Q: What does r2SCAN+rVV10 give for Ba2LaAg5S6 (C2/m)?
A: The E_form is -1.3 eV/atom.

Task: estimate the r2SCAN result for Ti5Fe3 (Im-3m).
Answer: E_form -0.1 eV/atom

Q: What does RPBE give for Cu2CdSnSe3S(010) surface (Cm)?
A: The DFT (RPBE) adsorption energy for H* is 0.40 eV.

Task: estimate the r2SCAN result for Pd7Sn4 (P3121).
Answer: V/N 17 Å3/atom